[r²SCAN] fergusonite LaNbO4 [C2/c], (010) surface, ending in 2 O over La, from the bulk band edges: CBM depth below vacuum = 2.8 eV
[r²SCAN] TmNi₄Cd [F4̄3m, cubic], (1 0 0) slab, terminated by a half-occupied layer of Cd, with 2 Ni beneath: surface energy γ = 2.0 J m-2
[r2SCAN with HSE06 band edges] defect chalcopyrite ZnGa₂Se₄, Li substituting for Zn (Li(Zn)) (remark: further charges may be stable): trap level Et − Ev (−1/0) = 0.42 eV, trap depth Ec − Et (−1/0) = 2.10 eV
[r2SCAN+rVV10] chalcopyrite AgAlTe₂, neutral vacant Ag site (Va(Ag)), Ag-rich: ΔEf = 0.6 eV
[DD-RSH-CAM] HgCd₂Te₂Se [Cmc2₁, orthorhombic], N substituting for Te (N(Te)): trap level Et − Ev (−1/0) = 0.03 eV, trap depth Ec − Et (−1/0) = 1.32 eV
[r2SCAN+rVV10] TlReO₂F₄ [P4̄2₁m, tetragonal]: average volume per atom = 17 Å³ per atom
[HSE06] Al₂GeS [I4̄2d, tetragonal], (0 0 1) slab, terminated by a half-occupied layer of Al, with GeS beneath, from the bulk band edges: VBM depth below vacuum = 6.0 eV
[HSE06] Ca₄Nb₂O₉ [P2₁/c, monoclinic], Nb self-interstitial (Nbᵢ): trap level Et − Ev (+4/+5) = 3.46 eV, trap depth Ec − Et (+4/+5) = 1.49 eV, trap level Et − Ev (+3/+4) = 3.46 eV, trap depth Ec − Et (+3/+4) = 1.49 eV, trap level Et − Ev (+1/+3) = 4.13 eV, trap depth Ec − Et (+1/+3) = 0.81 eV